First-principles data

Task: estimate the PBEsol result for Ca2OsH6 (space group Fm-3m) (+2% equibiaxial strain in (110)).
Answer: crystal density 4.887 g/cm^3, average nearest-neighbor distance 1.891 Å, minimum first-shell distance around Ca 2.502 Å, longest Ca bond length in the first coordination shell 2.579 Å and ε_⊥ (normal to the (110) plane) -1.085 %